Calculated properties

breaking of the gallium–oxygen bond by HF in water in the Ga(OH)2(H2O)–OZn(OH)(H2O)2 cluster model of indium, gallium, zinc or tin oxide (for example IGZO or ITO), plus 3 explicit H2O, etchant conc. 1 M, route beginning with attachment of the incoming group to the metal
functional: ωB97M-V/SMD//B3LYP-D4
remark: this method missed its lab check; the metal has fewer neighbors than in many solids, so may react far more easily than its film; the metal may hold too few waters; ωB97M-V's barriers on metals are below measured ones; forms with a further bridge, which can be much lower, were left out
Gibbs energy barrier at 25 °C (largest rise from the reactants or any minimum reached first): 25.0 kJ/mol
log10 of the Eyring rate per bond in s⁻¹ (25 °C, 1 mol/L of etchant): 8.4

aqueous cleavage of the Ge-Ge bond of Ge(GeH3)(OH)2-GeH3 (a cluster model of germanium) by acid hydrolysis with H3O⁺, with 3 extra explicit water molecules and 1 M etchant, via an associative route other than the lowest route identified
functional: PBE0-D3(BJ)/SMD//B3LYP-D4
remark: this method missed its lab check; probably too high, as the hydronium must stay beside the bond; ωB97M-V's barriers for Ge and SiGe are far above those from measured etch rates
Gibbs energy barrier at 25 °C (largest rise from the reactants or any minimum reached first): 172.9 kJ/mol

OH⁻-mediated In–N bond breaking in aqueous [In(OH)3–NH2]⁻ (cluster model for InN under alkaline conditions), 3 extra explicit H2O, [etchant] = 1 M, hydrolysis pathway
functional: r2SCAN-D4/SMD//B3LYP-D4
remark: this method missed its lab check; continuum solvation is poor at so high a charge; the metal has fewer neighbors than in many solids, so may react far more easily than its film; the metal may hold too few waters; ωB97M-V's barriers on metals are below measured ones
Gibbs energy barrier at 25 °C (largest rise from the reactants or any minimum reached first): 23.1 kJ/mol
log10 of the Eyring rate per bond in s⁻¹ (25 °C, 1 mol/L of etchant): 8.7

aq. Cl2 oxidation of In(OH)2(H2O)-AsH2 (In-As bond, InAs cluster model), explicit solvation by 3 extra waters, 1 molar etchant, oxidation in more than one elementary step
functional: LC-ωPBE-D3(BJ)/SMD//B3LYP-D4
remark: this method missed its lab check; the metal has fewer neighbors than in many solids, so may react far more easily than its film; the metal may hold too few waters; ωB97M-V's barriers on metals are below measured ones
Gibbs energy barrier at 25 °C (largest rise from the reactants or any minimum reached first): 36.4 kJ/mol
log10 of the Eyring rate per bond in s⁻¹ (25 °C, 1 mol/L of etchant): 6.4

Ge–H bond scission by OH⁻(aq) in the SiGe model cluster GeH(SiH3)F–H, with 3 extra explicit water molecules and 1 M etchant, via an associative route other than the lowest route identified
functional: ωB97M-V/SMD//B3LYP-D4
remark: this method missed its lab check; rough, as a constrained structure stands in for a saddle; ωB97M-V's barriers for Ge and SiGe are far above those from measured etch rates
Gibbs energy barrier at 25 °C (largest rise from the reactants or any minimum reached first): 106.1 kJ/mol

aqueous oxidation of the Si-Si bond of SiH(OSiH3)(SiH3)-SiH3 (a cluster model of silicon's native oxide) by HO2⁻, explicit solvation by 3 extra waters, 1 molar etchant, oxidation in more than one elementary step
functional: PBE0-D3(BJ)/SMD//B3LYP-D4
remark: this method missed its lab check
Gibbs energy barrier at 25 °C (largest rise from the reactants or any minimum reached first): 34.0 kJ/mol
log10 of the Eyring rate per bond in s⁻¹ (25 °C, 1 mol/L of etchant): 6.8

oxidation of the Si–C bond in Si(OH)3-CH3 (a cluster model of a low-k organosilicate dielectric) by aqueous H2O2, explicit solvation by 3 extra waters, 1 molar etchant, oxidation in more than one elementary step
functional: PBE0-D3(BJ)/SMD//B3LYP-D4
remark: this method missed its lab check
Gibbs energy barrier at 25 °C (largest rise from the reactants or any minimum reached first): 159.3 kJ/mol
log10 of the Eyring rate per bond in s⁻¹ (25 °C, 1 mol/L of etchant): -15.1

Si-O bond breaking by HF2⁻(aq) in a cluster model of hydrogen silsesquioxane (SiH3-OSiH3), 3 additional explicit H₂O, etchant at 1 mol L⁻¹, associative reaction path
functional: r2SCAN-D4/SMD//B3LYP-D4
remark: this method missed its lab check
Gibbs energy barrier at 25 °C (largest rise from the reactants or any minimum reached first): 56.2 kJ/mol
log10 of the Eyring rate per bond in s⁻¹ (25 °C, 1 mol/L of etchant): 3.0